Crystal	Symmetry	Case	Functional	Remark	Result
WAu3	P63/mmc	-	GGA-PBEsol	-	density of states within about 0.2 eV of the Fermi energy 0.886 states/eV per atom
Cr2Pt	Fd-3m	-	LDA (VWN)	-	density of states within about 0.2 eV of the Fermi energy 1.110 states/eV per atom
Pd3Pt	I4/mmm	-	r²SCAN	-	density of states within about 0.2 eV of the Fermi energy 1.965 states/eV per atom; mean carrier speed at the Fermi energy 2.655 10⁵ m/s; direction-averaged ωp 6.754 eV; Drude plasma frequency for light polarized in the basal plane 6.890 eV; c-axis Drude plasma frequency 6.472 eV; directionally averaged resistivity–mean free path product 4.617 10⁻¹⁶ Ω m²
Cu2GaGe3	P-4m2	-	GGA-PBEsol	-	density of states within about 0.2 eV of the Fermi energy 0.269 states/eV per atom; direction-averaged ωp 7.496 eV; Drude plasma frequency for light polarized in the basal plane 7.424 eV; c-axis Drude plasma frequency 7.640 eV; directionally averaged resistivity–mean free path product 9.136 10⁻¹⁶ Ω m²; ab-plane ρ × λ 9.051 10⁻¹⁶ Ω m²
Ta2Ti3Ge	R-3m	-	HSE	-	density of states within about 0.2 eV of the Fermi energy 0.989 states/eV per atom
Y2HfC3	I4/mmm	-	rev-vdW-DF2	-	density of states within about 0.2 eV of the Fermi energy 0.628 states/eV per atom
Ta2WNbC2	Pm	-	HSE	-	density of states within about 0.2 eV of the Fermi energy 0.299 states/eV per atom
MgCuZnCdSe4	I-4	-	HSE	-	density of states within about 0.2 eV of the Fermi energy 0.571 states/eV per atom
Ra2HgSeO6	Fm-3m	-	AM05+U	-	density of states within about 0.2 eV of the Fermi energy 0.670 states/eV per atom
CdCu4O5	I-4m2	-	r²SCAN	-	density of states within about 0.2 eV of the Fermi energy 0.989 states/eV per atom
BaGa2Sb	P4mm	-	SCAN+rVV10	-	density of states within about 0.2 eV of the Fermi energy 0.312 states/eV per atom; mean carrier speed at the Fermi energy 5.424 10⁵ m/s
MgHfGa6	P4/mmm	-	r²SCAN	-	density of states within about 0.2 eV of the Fermi energy 0.325 states/eV per atom
In2BNSb2	Cm	-	GGA-PBEsol	-	density of states within about 0.2 eV of the Fermi energy 0.224 states/eV per atom
C15 TiCr2	-	-1.5% biaxial strain in the (001) plane	GGA-PBEsol	-	density of states within about 0.2 eV of the Fermi energy 0.538 states/eV per atom; ΔE vs. the undeformed cell 5.695 meV per atom; mean in-plane stress σ∥ (positive = tensile) -4.770 GPa
Ti6Ga2C	P4/mmm	+1% uniaxial strain along [001]	HSE	-	density of states within about 0.2 eV of the Fermi energy 0.635 states/eV per atom; ΔE vs. the undeformed cell 0.743 meV per atom; axial stress under uniaxial loading (tensile positive) 1.644 GPa
Ta4Al2CN	P-3m1	-	LDA	-	density of states within about 0.2 eV of the Fermi energy 0.272 states/eV per atom
YHfNi4Ga2	P-6m2	-	r²SCAN+rVV10	-	density of states within about 0.2 eV of the Fermi energy 0.615 states/eV per atom
Au2Cu3	I4/mmm	-	GGA-PBEsol	-	density of states within about 0.2 eV of the Fermi energy 0.293 states/eV per atom
CuAl2-type Zr2Ni	-	-	r²SCAN	-	density of states within about 0.2 eV of the Fermi energy 0.948 states/eV per atom
HgGa4P4Te	R3m	-2.4% biaxial strain in the (0001) plane	BLYP	-	density of states within about 0.2 eV of the Fermi energy 0.124 states/eV per atom
NbAu2	P6/mmm	-	GGA-PBEsol	-	density of states within about 0.2 eV of the Fermi energy 0.315 states/eV per atom; mean carrier speed at the Fermi energy 6.230 10⁵ m/s; direction-averaged ωp 4.723 eV; Drude plasma frequency for light polarized in the basal plane 3.120 eV; c-axis Drude plasma frequency 6.889 eV; directionally averaged resistivity–mean free path product 16.24 10⁻¹⁶ Ω m²
Ir2MnGa	P4/mmm	on the lattice of Ir2ZnGa	mBEEF	-	density of states within about 0.2 eV of the Fermi energy 0.537 states/eV per atom; mean carrier speed at the Fermi energy 3.587 10⁵ m/s; DOS spin polarization near EF 82.87 %; largest local magnetic moment (spin contribution) 3.799 μB
HfGeS	P4/nmm	-	HSE	-	density of states within about 0.2 eV of the Fermi energy 0.080 states/eV per atom
GaSb3Se4Te2	R3m	+1.6% biaxial strain in the (0001) plane, other dimensions held	rVV10	-	density of states within about 0.2 eV of the Fermi energy 0.125 states/eV per atom; ΔE vs. the undeformed cell 4.446 meV per atom; mean in-plane stress σ∥ (positive = tensile) 1.522 GPa
TaVW2	P2/m	-	GGA-PBEsol	-	density of states within about 0.2 eV of the Fermi energy 0.836 states/eV per atom; mean carrier speed at the Fermi energy 4.803 10⁵ m/s; Hill shear modulus 83.52 GPa; modulus of elasticity (Hill average) 226.3 GPa; direction-averaged ωp 7.157 eV; directionally averaged resistivity–mean free path product 6.482 10⁻¹⁶ Ω m²
Cu2SnSb	R-3m	-	WC	-	density of states within about 0.2 eV of the Fermi energy 0.405 states/eV per atom; mean carrier speed at the Fermi energy 11.25 10⁵ m/s
Pt7Au	Fm-3m	-	HSE	doubtful	density of states within about 0.2 eV of the Fermi energy 0.958 states/eV per atom
Hf4AgC2S	P-6m2	-	BEEF-vdW	-	density of states within about 0.2 eV of the Fermi energy 0.488 states/eV per atom
CuInNO	Pmc21	-	GGA-PBEsol	-	density of states within about 0.2 eV of the Fermi energy 0.561 states/eV per atom
Ca4Pt2FeNiN2	I4/mmm	-0.8% biaxial strain in the (001) plane	GGA-PBEsol	-	density of states within about 0.2 eV of the Fermi energy 0.366 states/eV per atom; DOS spin polarization near EF -9.50 %; largest local magnetic moment (spin contribution) 1.282 μB; ΔE vs. the undeformed cell 1.220 meV per atom; mean in-plane stress σ∥ (positive = tensile) -1.449 GPa
Hf2AgCu	P4mm	-	LDA	-	density of states within about 0.2 eV of the Fermi energy 0.510 states/eV per atom; mean carrier speed at the Fermi energy 5.207 10⁵ m/s
NbWV2Si4	Pmm2	on the lattice of NbWTi2Si4	r²SCAN	-	density of states within about 0.2 eV of the Fermi energy 0.681 states/eV per atom